First-principles data

When Ga2PBr in P4/mmm is calculated with SevenNet-0 (machine-learned potential), the C<sub>11</sub> is 61.89 GPa, the C<sub>12</sub> is 65.44 GPa, the C<sub>13</sub> is 51.38 GPa, the C<sub>33</sub> is 78.04 GPa and the C<sub>44</sub> is -8.35 GPa. When Ta<sub>4</sub>RuN<sub>5</sub> in P-6m2, No. 187 is calculated with r2SCAN meta-GGA, the electronic DOS in a window of about ±0.2 eV centered on the Fermi energy is 0.394 states/eV per atom. When KFeTe<sub>2</sub> in C2/c, No. 15 (+3% biaxial strain parallel to (010)) is calculated with DFT (PBEsol) (remark: doubtful: it includes the strain energy of another functional's geometry), the E(ε) − E(0) is 16.95 meV per atom. We ran PET-OMat-S (machine-learned potential) on Fe<sub>9</sub>Pt<sub>2</sub>Pd in P4/mmm, No. 123 and found that its average volume per atom is 13 A^3/atom. When Cs2CaH2Cl2 in P4/mmm is calculated with r2SCAN+D3(BJ) (remark: doubtful: it includes the strain energy of another functional's geometry), the formation energy from the elements is -1.5 eV/atom. When MgY2Ge2 in P4/mbm (-1.5% biaxial strain in the (100) plane) is calculated with DFT (PBEsol), the electronic DOS in a window of about ±0.2 eV centered on the Fermi energy is 0.297 states/eV per atom, the E(ε) − E(0) is 5.028 meV per atom and the avg. in-plane stress (+ = tension) is -2.477 GPa. We ran PET-OMat-S (machine-learned potential) on La2Co2I in P-6m2 and found that its arithmetic mean of the Voigt and Reuss shear moduli is 24.77 GPa, its VRH-averaged elastic modulus E is 63.92 GPa, its C<sub>11</sub> is 93.83 GPa, its C<sub>12</sub> is 44.18 GPa, its C<sub>13</sub> is 21.49 GPa and its C<sub>33</sub> is 96.75 GPa. When Hf<sub>2</sub>P<sub>3</sub>I<sub>3</sub> in Pm, No. 6 ((001)-plane biaxial strain: +2%, cell clamped out of plane) is calculated with PBE+D3(BJ), the avg. NN distance r<sub>NN</sub> is 2.553 Å, the shortest P–X distance (X in the first shell) is 2.208 Å and the longest center-to-vertex distance in the P coordination polyhedron is 2.216 Å. When cubic perovskite PbTiO<sub>3</sub> (relaxed from Pm-3m) is calculated with DFT (PBEsol), the total-energy difference E − E_P4mm is 15.96 meV per atom. When Al3PAs2 in P3m1 is calculated with DFT (PBE), the computed E<sub>g</sub> is 1.4 eV. We ran r2SCAN meta-GGA on InAgHf<sub>2</sub>O<sub>6</sub> in I-42m, No. 121 and found that its average volume per atom is 13 A^3/atom. When Cs<sub>2</sub>AuInI<sub>6</sub> in P4/mmm, No. 123 is calculated with PET-OMAD-S (machine-learned potential), the C<sub>44</sub> is 8.96 GPa.